Computed values

initially bare Mo(211), after adsorbing 8.3 N per nm² (0.97 nm² cell) was studied in r2SCAN+rVV10 (remark: a rebuilt layer, which a real surface needn't reach; from a provisional projection; r2SCAN+rVV10's magnetism here may be an artefact), where its ICOHP(N-Mo), mean for added N bonded to 3 Mo equals -5.45 eV and its mean ICOBI per N–Mo bond, added N with 3 Mo neighbors equals 0.83.